Within r2SCAN, Os_{i} in tantalum aluminum carbide Ta2AlC in P6_3/mmc, hexagonal is found to have a magnetic moment of Os of 0 μB, a relaxation volume of 12.6 Å³, a shortest Os-Al distance of 2.34 Å and a shortest Os-Ta distance of 2.64 Å.
Within HSE06, an O vacancy in amorphous In-Mg oxide (In:Mg = 5:1) (mean over 8 sites with 4 In around the O site, Fermi level at the conduction band minimum, against ½O2) (remark: a learned potential made the glass; not checked against measurements) is found to have a formation energy (charge +2) of 1.90 eV.
gaseous PtCl2 (10 Pa in 100 Pa of N2) was studied in unimolecular rate theory on CCSD(T)//PBE0-D3(BJ) (remark: the same calculation in ωB97M-V missed its lab check on main-group rates; the program warned about an electronic state; spin-orbit coupling is treated only roughly), where its log10 of an upper bound on the total one-step unimolecular decomposition rate in s⁻¹ (100 °C) equals -34.7, its log10 of an upper bound on the total one-step unimolecular decomposition rate in s⁻¹ (200 °C) equals -25.2, its log10 of an upper bound on the total one-step unimolecular decomposition rate in s⁻¹ (300 °C) equals -19.0 and its log10 of an upper bound on the total one-step unimolecular decomposition rate in s⁻¹ (400 °C) equals -14.7.
Within HSE06, interstitial W in orthorhombic Sb2Se3 in Pnma (with the pure elements as reservoirs) (remark: a lower state may be missing; an unsure finite-size correction; a hybrid suits this metal reservoir poorly; not checked against measurements) is found to have a formation energy with Fermi level at valence band top (charge +6) of -1.69 eV.